Calculated properties

transition-state theory on r²SCAN+rVV10 run on hydroxylated monoclinic HfO2(-111), with 2.3 terminal OH and 2.3 bridging OH per nm², butanethiol adsorbed, 1.31 nm² cell (remark: not checked against measurements) finished: Arrhenius activation energy of molecular desorption (250 °C) = 1.16 eV, log10 of the prefactor of molecular desorption in s⁻¹ (250 °C) = 18.0, log10 of the rate constant of molecular desorption in s⁻¹ (150 °C) = 4.2, log10 of the rate constant of molecular desorption in s⁻¹ (250 °C) = 6.9, log10 of the rate constant of molecular desorption in s⁻¹ (350 °C) = 8.6, log10 of the rate constant of molecular desorption in s⁻¹ (450 °C) = 9.9